Calculated properties

WReS2Te2 in P-6m2 by DFT-LDA → electronic DOS in a window of about ±0.2 eV centered on the Fermi energy 0.383 states/eV per atom
monoclinic Hf1 Nb2 Si4 Ti1 in Pm, #6 by DFT-LDA → electronic DOS in a window of about ±0.2 eV centered on the Fermi energy 0.496 states/eV per atom